Crystal, Symmetry, System, experiment, Method, Result
Zr7I6Br8, R3, temperature: 300, -, r2SCAN+rVV10, lattice thermal conductivity along c at 300 K by the Boltzmann equation in r2SCAN 1.13 W/(m K)
Cu1 Li1, "Pm-3m, no. 221", -, -, "r2SCAN, from the optical spectrum", plasma energy of the free electrons 7.94 eV
Cd1 Sb2, "I4122, no. 98", "temperature: 600, bands: hse06, carriers: electrons, doping: 19", -, phonons at Γ and the response to a field (r2SCAN+rVV10), "static permittivity, as AMSET was given it 26.5; polar phonon's effective energy 9 meV"
C1 Hf3 N1(100) surface, "Fddd, no. 70", -, -, DFT-r2SCAN, work function 3.44 eV
B10 Nb2 Y2 Zr1(10-15) surface, "P6mm, no. 183", -, -, DFT-r2SCAN, surface energy 2.54 J/m²
Ag1 Br1 F3 H1 Sr3, "Imm2, no. 44", -, -, HSEsol, calculated least direct gap 2.09 eV; density 4.63 g/cm³; energy above competing phases 124 meV/atom
Hg1 Sn8, "Pmm2, no. 25", -, -, r2SCAN+rVV10, shear modulus 21 GPa; Young's modulus 55 GPa
Ra3 S1 Sn1, "Pnma, no. 62", -, -, DFT-r2SCAN, volume 46.1 Å³ per atom
Hg1 Ra2 Sn1, "Pmma, no. 51", -, -, DFT-r2SCAN, density 7.49 g/cm³; energy above competing phases 89 meV/atom; cohesive energy 2.22 eV/atom; states at Fermi level 0.68 per eV per atom
beta-FeSO4, -, -, -, "r2SCAN+U, with HSE06's ε∞", "highest vibration at Γ, with the longitudinal shift 1239 cm⁻¹; width of negative permittivity between 770 and 1250 cm⁻¹ 55 cm⁻¹"
N2 Ni1 Rb1, "P4/mmm, no. 123", -, -, DFT-r2SCAN, formation energy -0.13 eV per atom
C2 Li2 Pd1, "P-3m1, no. 164", -, -, DFT-HSE06, net magnetic moment 0.00 μB per atom
F2 O2, "C2, no. 5", -, "F2 O2 (solid): density 1.912 g/cm³ (108 K, solid state)", PBE0, calculated least direct gap 7.34 eV; density 1.44 g/cm³; energy above competing phases 81 meV/atom
Be2 O4 Si1, "I-42d, no. 122", temperature: 1000, -, DFT-r2SCAN, lattice thermal conductivity along c at 1000 K by the Boltzmann equation in r2SCAN 18.25 W/(m K)
Pt5Hf4SnS20, C2/m, -, -, G0W0@r2SCAN (with r2SCAN's spin-orbit coupling added), calculated least direct gap by G0W0 with spin-orbit coupling 2.00 eV; calculated excess of the least direct gap over the band gap by G0W0 with spin-orbit coupling 0.11 eV
B4 Mo1 Re3, "P-6m2, no. 187", -, -, DFT-r2SCAN, volume 10.6 Å³ per atom